First-principles data

1. CsTiWO4(AsO4) [P3, no. 143]: r2SCAN bulk elastic modulus 17 GPa
2. Fr2GeO3 [C2/m, no. 12]: r2SCAN bulk elastic modulus 29 GPa
3. In3TaO6 [P312]: r2SCAN bulk elastic modulus 100 GPa
4. Sc6Zr2HC6O [Fm-3m, no. 225]: PBEsol bulk elastic modulus 181 GPa
5. Ag4Sn [I4/m, no. 87]: r2SCAN+rVV10 bulk elastic modulus 101 GPa
6. Hf6NbN7 [R-3, no. 148]: r2SCAN bulk elastic modulus 284 GPa
7. YSc6Se8 [Fm-3m, no. 225]: r2SCAN bulk elastic modulus 76 GPa
8. HfTaZnGa4Ge [Pmm2, no. 25]: r2SCAN bulk elastic modulus 129 GPa
9. TaNb5InSb [P4mm]: r2SCAN bulk elastic modulus 162 GPa
10. δ-GeS2: r2SCAN+rVV10 bulk elastic modulus 18 GPa; vs measured: GeS2 (amorphous): bulk modulus = 13.5 GPa
11. La2MgSi2S2 [R-3m]: PBEsol bulk elastic modulus 81 GPa
12. LaAlTeO6 [P312, no. 149]: r2SCAN bulk elastic modulus 150 GPa
13. Nb3Au [Pm-3n, no. 223]: r2SCAN bulk elastic modulus 192 GPa
14. ScTiNi2 [Fm-3m]: r2SCAN bulk elastic modulus 136 GPa
15. MnOs3 [P63/mmc]: r2SCAN bulk elastic modulus 276 GPa
16. Ag3GaAl5 [P3m1, no. 156]: r2SCAN bulk elastic modulus 95 GPa
17. In2Ga2Hf5O16 [C2/m, no. 12]: r2SCAN bulk elastic modulus 176 GPa
18. TlMoO4 [P-3, no. 147]: r2SCAN bulk elastic modulus 13 GPa
19. LiMn2B7 [Pm, no. 6]: r2SCAN bulk elastic modulus 227 GPa
20. Li4Al3NbO8 [R3m, no. 160]: r2SCAN bulk elastic modulus 157 GPa
21. Rb2CuNbTe4 [Fddd, no. 70]: r2SCAN+rVV10 bulk elastic modulus 18 GPa
22. ScC [P-6m2]: PBEsol bulk elastic modulus 158 GPa
23. MgGa2Se2S2 [C2]: r2SCAN bulk elastic modulus 41 GPa
24. SrNi9 [P-1]: r2SCAN bulk elastic modulus 80 GPa
25. Sr2B3C12PN3 [P321, no. 150]: r2SCAN bulk elastic modulus 112 GPa
26. Li4Be3B3 [Im-3m, no. 229]: r2SCAN bulk elastic modulus 82 GPa
27. LiW2O4I2Br3 [P-1, no. 2]: r2SCAN+rVV10 bulk elastic modulus 22 GPa
28. MoOsB4 [Pmma, no. 51]: r2SCAN bulk elastic modulus 327 GPa
29. Be2GeS4 [Pmn21, no. 31]: r2SCAN bulk elastic modulus 58 GPa
30. SnWMo2O8 [P-1, no. 2]: r2SCAN bulk elastic modulus 229 GPa
31. CsI2Cl5 [P-1, no. 2]: r2SCAN+rVV10 bulk elastic modulus 13 GPa
32. Cu3Ga2RhO6 [P63/mcm, no. 193]: r2SCAN+U bulk elastic modulus 173 GPa